Crystal; Case; Method; Remark; Initial-state Zn 1s binding-energy shift (relative to its element's mean in the defect-free film) [eV]; Initial-state Zn 1s binding-energy shift (relative to the same atom without the defect) [eV]
non-crystalline InGaZnO4; "Zn atom (bonded to 4 O; 3.92 Å from the defect) at an O vacancy with one H 2.3 Å away (charge +1; as H on metal; the missing O was bonded to 1 In, 1 Ga and 2 Zn; the metals nearest to the vacant site are Ga at 2.0 Å, Zn at 2.2 Å, Zn at 2.4 Å, In at 3.0 Å and Ga at 3.1 Å)"; DFT (r2SCAN); "not checked against measurements; a learned potential made the glass; without the cell's charged background, about 0.2 eV higher per unit of positive charge; with the core hole its sign may differ"; -0.02; -0.07
gallium zinc oxide (amorphous, 1 Ga per 5 Zn); "Zn atom (bonded to 4 O; to 5 O without the defect; 3.95 Å from the defect) at an O vacancy holding two H (charge +2; as one H on metal and a hydroxyl; the missing O was bonded to 2 Ga and 1 Zn; nearest metals Ga at 1.7 Å, Zn at 2.0 Å, Ga at 2.9 Å, Zn at 3.0 Å and Ga at 3.3 Å)"; DFT (r2SCAN); "not checked against measurements; a learned potential made the glass; without the cell's charged background, about 0.2 eV higher per unit of positive charge; with the core hole its sign may differ"; 0.00; 0.12